At the GGA-PBEsol level, ordered Cd0.75Hg0.25Te (space group P-4m2, tetragonal) shows a crystallographic density Dx of 6.342 g/cc, a mean NN distance of 2.813 Å, an a-axis length of 4.600 Å, a cell parameter along the c axis of 12.97 Å and a mean distance between the mercury site and the 4 closest atoms of 2.819 Å. At the MS1 level, Cu3Sb (space group P63/mmc) shows a cell volume per atom of 14.2 Å3/atom. According to MACE-MPA-0 (machine-learned potential), CdIn4P4Se (space group R3m, rhombohedral) has a formation energy from the elements of -0.30 eV atom⁻¹. At the N12 level, In2CoNiSb2 (space group R3m, rhombohedral) shows a cell volume per atom of 19.1 Å3/atom. According to GGA-PBEsol, Co2AlNi2 (space group C2/m, monoclinic) has a magnetization M of 0.65 μB per atom. At the r2SCAN+SOC level, MgPd5 (space group Cmmm) shows a calculated Eg of 0.00 eV. At the GGA-PBEsol level, In3Al4P6As (space group R3m, rhombohedral) shows a CBM effective mass of 0.37 m0. At the mBEEF level, BaSbAs (space group P21/m) shows a formation energy from the elements of -0.90 eV atom⁻¹.